Calculations on the zinc oxide (0001)/Y5Sn3 interface with r2SCAN with HSE06 band edges (remark: this method failed its lab check) yield an E_c − E_F at the interface of -1.06 eV and an E_F − E_v at the interface of 3.56 eV.

Calculations on yttrium(0001)/ML molybdenum ditelluride with r2SCAN+rVV10 with HSE06 band edges (remark: this method failed a lab check: a barrier's change between two contacts, against spectra) yield an E_c − E_F at the interface of 0.703 eV and an E_F − E_v at the interface of 0.673 eV.

Calculations on a molybdenum diselenide/SiH van der Waals heterostructure with r2SCAN+rVV10 yield a binding energy E_b of 9.86 meV/Å², an interfacial distance of 2.745 Å and an interface dipole of 0.035 eV.

With r2SCAN with HSE06 band edges, we obtain for a largely disordered AlPt gate on amorphous zirconia, interfacial oxygen 2 nm⁻² (remark: a learned potential made the glass; doubtful) an E_F − E_v at the interface of 3.957 eV.

Calculations on largely disordered VZr on amorphous ZrO2 with DFT-r2SCAN (remark: a learned potential made the glass; this method failed its lab check) yield a metal gate effective work function of 3.808 eV.

Calculations on a ruthenium(0001)/molybdenum monoboride (110) stack with r2SCAN+rVV10 yield an interface separation energy of 4.57 J m⁻², an effective work of adhesion min(W_sep, 2γ_metal) of 4.57 J m⁻², a Young–Dupré contact angle of 66 degrees and a film–substrate separation of 1.71 Å.

With r2SCAN+rVV10, we obtain for P43212 Cu2S(101) on Pm-3m SrTiO3(100) a work of separation per unit area of 0.79 J m⁻², a minimum interfacial distance of 1.88 Å and an interface dipole of 1.94 eV.

With r2SCAN+rVV10, we obtain for C2/c Nb2O5(001) on P63/mmc BN(0001) a work of separation per unit area of 0.24 J m⁻², a minimum interfacial distance of 2.67 Å and an interface dipole of 0.18 eV.

With DFT-r2SCAN, we obtain for a largely disordered AgRu gate on amorphous alumina, interfacial oxygen 4.5 nm⁻² (remark: a learned potential made the glass) an electrode work function (WF) after interface cleavage of 4.968 eV.

Calculations on an amorphous Pr0.7Ga0.3O1.5 gate dielectric on gallium nitride with DFT-r2SCAN (remark: a learned potential made the glass) yield a volumetric mass density of the gate dielectric of 5.974 g/cm³ and a gate dielectric optical permittivity ε_opt of 3.870.

Calculations on the CdZnTe2(001) [zincblende (100)]/silver phosphate (100) interface with r2SCAN+rVV10 yield a work of separation per unit area of 1.06 J m⁻², a minimum interfacial distance of 2.05 Å and an interface dipole of -0.66 eV.

Calculations on the AlGaN2(0001)/erbium bismuthide interface with r2SCAN with HSE06 band edges (remark: this method failed its lab check; 4f levels left out) yield an E_c − E_F at the interface of 1.33 eV and an E_F − E_v at the interface of 2.85 eV.

With DFT-r2SCAN, we obtain for crystalline V3Pb on amorphous Al2O3 with 2 O/nm² between them (remark: a learned potential made the glass) an electrode work function (WF) after interface cleavage of 4.190 eV and a rigid work of separation of 2.103 J m⁻².

With r2SCAN with HSE06 band edges, we obtain for the aluminum nitride (0001)/scandium dodecaboride interface (remark: this method failed its lab check) an E_c − E_F at the interface of 2.19 eV and an E_F − E_v at the interface of 3.41 eV.

With r2SCAN+rVV10 with HSE06 band edges, we obtain for the zinc selenide (110)/lanthanum disilicate (011) interface a valence band offset of ZnSe with respect to La2Si2O7 of 1.76 eV and a conduction band offset of ZnSe with respect to La2Si2O7 of -2.85 eV.

With r2SCAN+rVV10, we obtain for Pm-3m TmAu(110) on I41/amd CaCrO4(101) (remark: this method failed a lab check: work of separation) a work of separation per unit area of 3.20 J m⁻².

With r2SCAN+rVV10, we obtain for a lithium(110)/Ti-terminated pentatitanium trisilicide (0001) stack an interface separation energy of 1.90 J m⁻², an effective work of adhesion min(W_sep, 2γ_metal) of 1.10 J m⁻², a Young–Dupré contact angle of 0 degrees and a film–substrate separation of 1.33 Å.

With DFT-HSE06, we obtain for F_i at the NiSi0.5Ge0.5(010)/Si0.5Ge0.5(001) interface (1.62×10¹⁴ per cm²) (remark: another sort of site lies lower; a nearly equal site gives another shift; a lone dopant may differ; an idealized interface; the same calculation in r2SCAN failed its lab check) an electron barrier height of 0.78 eV and a p-type SBH of 0.14 eV.

With r2SCAN with HSE06 band edges, we obtain for the germanium(111)/scandium dihydride interface (remark: this method failed its lab check) an E_c − E_F at the interface of 0.46 eV and an E_F − E_v at the interface of 0.19 eV.

Calculations on Mg on GaAs(001) with DFT-r2SCAN yield an areal energy density of the interface of -0.12 J m⁻².

With r2SCAN with HSE06 band edges, we obtain for the silicon(001)/Hf2Ga interface (remark: this method failed its lab check) an E_c − E_F at the interface of 0.24 eV and an E_F − E_v at the interface of 0.88 eV.

Calculations on the cubic zirconia(111)/ruthenium diarsenide (010) interface with r2SCAN+rVV10 yield a work of separation per unit area of 0.67 J m⁻², a minimum interfacial distance of 2.25 Å and an interface dipole of 0.01 eV.

With DFT-r2SCAN, we obtain for a crystalline Nb3TiN4 gate on amorphous hafnium oxide, interfacial oxygen 7 nm⁻² (remark: a learned potential made the glass) an electrode work function (WF) after interface cleavage of 6.654 eV.

Calculations on a crystalline Mo3ScN4 gate on amorphous hafnium oxide, interfacial oxygen 4.5 nm⁻² with DFT-r2SCAN (remark: a learned potential made the glass) yield an electrode work function (WF) after interface cleavage of 5.439 eV.